Task: estimate the DFT (r2SCAN) result for zirconium-site titanium (site 4 of 4) in Zr$_4$VCN$_4$ (space group Cm) (1-in-12 replacement).
Answer: length of lattice vector a 5.536 Å, b-axis length 3.197 Å, cell parameter along the c axis 12.98 Å, average nearest-neighbor distance at the 6-coordinate dopant site 2.236 Å and volumetric strain based on volume per atom -1.338 %